crystal  symmetry  system  measured  functional  remark  result
MgHg2Se2Te  Imm2  -  -  HSE06  -  calculated VBM–CBM gap 0.87 eV
BTe  P-3m1  -  -  HSE06+D3  doubtful: two programs disagree under rVV10  calculated VBM–CBM gap 2.37 eV
BeCd2Te3  P3m1  +2.4% isotropic strain within the (0001) plane  -  mBEEF  -  strain energy 7.116 meV/atom; mean biaxial stress (tension positive) 1.722 GPa
Ti2Ir3Ga  P4/mmm  -  -  revTPSS  -  heat of formation -0.72 eV per atom
Ru2ZrN  Cmmm  -  -  HISS  doubtful  Fermi-surface average of vF 3.789 10⁵ m/s
CoGe2  Fm-3m  -  CoGe2 (face-centered orthorhombic): density 7.5 g/cm³  r2SCAN  -  ρ_calc 7.718 g cm⁻³; mean NN distance 2.425 Å; lattice parameter a 5.601 Å; minimum distance from Co to any other atom 2.425 Å
Sc4TiO8  C2/m  -  -  PBEsol  -  lowest ω_opt(Γ) (< 0 if imaginary) -191.2 cm-1; ε∞ (isotropic average) 4.863; mean long-wavelength refractive index 2.205
SiGe4C  P3m1  +1.5% uniaxial strain parallel to [1-100]  -  HSE06  without LO-TO splitting  highest-frequency Γ mode without LO–TO splitting 659 cm-1
Ti3Ga  Pm-3m  -  -  r2SCAN  -  ρ_calc 5.507 g cm⁻³; mean NN distance 2.833 Å; lattice parameter a 4.007 Å; mean bond length between the Ga site and its 12 nearest neighbours 2.833 Å
Hg2Mg4SeTe5  P3m1  -1.6% uniaxial strain parallel to [11-20]  -  PET-OMat-S (machine-learned potential)  without LO-TO splitting  highest-frequency Γ mode without LO–TO splitting 286 cm-1
AlVO4  Cmcm  -  -  PBEsol  doubtful  me* 2.26 m0
SrRhGa  P4/nmm  -  -  HSE06  -  average volume per atom 24.3 Å3/atom
ordered AlAs0.5Sb0.5  P-4m2  -1.2% isotropic strain within the (001) plane  -  r2SCAN  -  lattice strain perpendicular to the (001) planes 1.119 %
CaB2O4  Cccm  -  CaB2O4 (calciborite, Pccn): density 2.88 g/cm³  r2SCAN  -  ρ_calc 3.105 g cm⁻³; mean NN distance 1.611 Å; lattice parameter a 4.041 Å; lattice parameter b 8.139 Å; unit-cell edge length c 8.174 Å; mean bond length between the O site and its 2 nearest neighbours 1.483 Å
YAgZn2  Fm-3m  -  -  PET-OMat-S (machine-learned potential)  -  bulk modulus K 72 GPa
Ga3NSb2  F222  -  -  r2SCAN  -  lattice parameter a 5.598 Å; lattice parameter b 5.599 Å; unit-cell edge length c 16.80 Å; ρ_calc 5.886 g cm⁻³; mean NN distance 2.366 Å; average bond length from N to its 4 closest atoms 2.163 Å